Calculated properties

At the DFT-r2SCAN level, monoclinic Ta5NbAs2P4 (space group Cm) (remark: doubtful: it includes the strain energy of another functional's geometry) shows an energy of mixing ΔE_mix (reference states: Nb3AsP2 and Ta3AsP2, both in space group Cm) of 1.818 meV atom⁻¹.